DFT results

With r2SCAN shifted to the HSE06 gap, we obtain for Li3SmDy2S6 (space group C2/m) a long-wavelength refractive index of 2.33, an electronic dielectric constant of 5.44, a RI at 589 nm of 2.45, a Δn (long-wavelength limit) of 0.099, a Δn(589 nm) of 0.120 and an Abbe coefficient of 14.
With r2SCAN shifted to the HSE06 gap, we obtain for tetragonal Am2Be2GeO7 (space group P-421m) a long-wavelength refractive index of 1.93, an electronic dielectric constant of 3.72, a RI at 589 nm of 1.99, a Δn (long-wavelength limit) of 0.094, a Δn(589 nm) of 0.127 and an Abbe coefficient of 16.
Calculations on triclinic C8H8Ag2N6O11Zn (space group P-1) with r2SCAN+rVV10 shifted to the HSE06 gap yield a long-wavelength refractive index of 1.77, an electronic dielectric constant of 3.12, a RI at 589 nm of 1.80, a Δn (long-wavelength limit) of 0.217, a Δn(589 nm) of 0.235 and an Abbe coefficient of 32.
With r2SCAN+rVV10 shifted to the HSE06 gap, we obtain for tetragonal Al2BiSb (space group I-42d) a long-wavelength refractive index of 3.43, an electronic dielectric constant of 11.8, a RI at 589 nm of 4.44, a Δn (long-wavelength limit) of 0.003, a Δn(589 nm) of 0.013 and an absorption threshold for vertical transitions at α = 1 μm⁻¹ of 1.35 eV.